Simulation summary

Calculations on Ag3GaAl in Cmcm with r2SCAN yield a crystal density of 8.29 g/cm^3. With r2SCAN, we obtain for V$_5$S$_4$ in I4/m, #87 a crystal density of 4.77 g/cm^3.